Compound; Symmetry; Functional; ρλ along the worst axis [×10⁻¹⁶ Ω m²]
Sc3AgGa2; P4/mmm; r²SCAN; 23.8
ZrTaNb2; P4/mmm; r²SCAN; 7.24
VPt6Ga; P4/mmm; r²SCAN; 21.4
MgCuGa; Pnma; r²SCAN; 16.8
Zr3Rh2Ga4; P-6; r²SCAN; 40.2
Ca5Al9; R-3m; r²SCAN; 55.5
ordered LaMnGe0.5Si0.5; P4mm; r²SCAN; 116
Ag2AuZn6; C2/m; r²SCAN; 10.4